Q: What does r²SCAN+rVV10 give for cubic magnesium beryllium telluride MgBe3Te4 (P-43m, cubic)?
A: The net magnetic moment is 0.00 μB per atom.

Q: What does r²SCANh give for triclinic Cs4TlZr7Ti4Nb7O42 (P1, triclinic)?
A: The net magnetic moment is 0.00 μB per atom.

Task: estimate the r²SCAN+rVV10 result for hexagonal zinc monoantimonide (ZnSb) (P6_3/mmc, hexagonal).
Answer: net magnetic moment 0.00 μB per atom

Task: estimate the r²SCAN+rVV10 result for monoclinic Hf2OS3 (P2_1/m, monoclinic).
Answer: net magnetic moment 0.00 μB per atom

Task: estimate the r2SCAN result for Ru3OsSi4 (Im-3m).
Answer: net magnetic moment 0.00 μB per atom

Task: estimate the r²SCAN+rVV10 result for monoclinic Hg2GaTe3I (P2_1, monoclinic).
Answer: net magnetic moment 0.00 μB per atom

Q: What does r2SCAN give for trigonal barium cadmium antimonide BaCd2Sb2 (P-3m1, trigonal)?
A: The net magnetic moment is 0.00 μB per atom.

Task: estimate the r²SCAN+U result for perovskite-type copper(II) tantalate (Pmmm, orthorhombic) (remark: the magnetic order is undecided).
Answer: net magnetic moment 0.00 μB per atom

Q: What does revTPSS give for rhombohedral rhenium hydride Re3H (R-3c, rhombohedral)?
A: The net magnetic moment is 0.00 μB per atom.

Task: estimate the r²SCAN+rVV10 result for Ag2Mg5Cd3I18 (C2).
Answer: net magnetic moment 0.00 μB per atom

Q: What does HSE06+D3 give for tetragonal Ag2CdGeTe4 (I-4, tetragonal)?
A: The net magnetic moment is 0.00 μB per atom.

Task: estimate the HSE06 result for monoclinic calcium aluminum arsenide Ca3Al2As4 (C2/c, monoclinic).
Answer: net magnetic moment 0.00 μB per atom